Simulation summary

According to r²SCAN+rVV10, LuBiO4 in P4/nbm has an energy of formation of -2.26 eV/atom.
According to r2SCAN, ScTi in P4/mmm has an energy of formation of 0.13 eV/atom.
At the PBEsol level, Ti4Ga2C3 in R-3m, No. 166 shows an energy of formation of -0.77 eV/atom.
At the r²SCAN+D4 level, B2S2O9 in C2, No. 5 shows an energy of formation of -1.76 eV/atom.
At the r²SCAN+rVV10 level, LiBaPt in P4/nmm shows an energy of formation of -0.59 eV/atom.
According to r2SCAN, PrNi2Ge2 in I4/mmm, No. 139 has an energy of formation of -0.71 eV/atom.
According to r2SCAN, K2Zn2Be2Si3O11 in Imma has an energy of formation of -2.65 eV/atom.
At the r2SCAN level, PaAl4 in Cmmm shows an energy of formation of -0.17 eV/atom.
According to r2SCAN, cubic CsSrBr3 in Pm-3m has an energy of formation of -2.27 eV/atom.
According to r2SCAN, Bi2Sn3Se6 in Cmcm, No. 63 has an energy of formation of -0.41 eV/atom.
According to r2SCAN, Li3GdSb2 in P-3m1, No. 164 has an energy of formation of -0.96 eV/atom.
At the r²SCAN+rVV10 level, TlBiO2(NO3)2 in P2221, No. 17 shows an energy of formation of -0.65 eV/atom.